Calculated properties

the intermediate in the aqueous cleavage of the Sn-N bond of SnF3-NHSn(OH)3 (a cluster model of the oxidised surface of a nitride of Sn) by HF, 3 further explicit waters, etchant at 1 mol/L, a path on which the metal first binds the new group; at this point: with the bond whole and a new group other than water on the metal; B3LYP-D4/C-PCM; interatomic distance r(Sn-N) for the bond to the departing group: 2.195 Å; new-bond length d(Sn–O): 2.057 Å; angle subtended at the central atom by the added group and the leaving group: 92 deg